DFT results

Calculations on the step H2* + Cl* → HCl* + H* on Ir(111) with a preadsorbed Cl coverage of 7.8 nm⁻² (1.03 nm² surface supercell) with RPBE//rev-vdW-DF2 (remark: the layer rearranges into a higher form than its reference, and a lower one may exist; the search may have missed a lower arrangement of the layer) yield an activation energy relative to the separately adsorbed reactants of 0.39 eV and a reverse barrier referenced to the products adsorbed separately of 1.08 eV. Calculations on the step HI* + Cl* → HCl* + I* on Rh(111) with a preadsorbed Cl coverage of 6.0 nm⁻² (1.01 nm² surface supercell) with optB88-vdW//rev-vdW-DF2 (remark: the same calculation in rev-vdW-DF2 missed its lab check on clean surfaces' barriers; the barrier may be too low, as DFT didn't follow the whole path; DFT didn't follow the whole path) yield an activation energy relative to the separately adsorbed reactants of 0.62 eV and a reverse barrier referenced to the products adsorbed separately of 1.21 eV.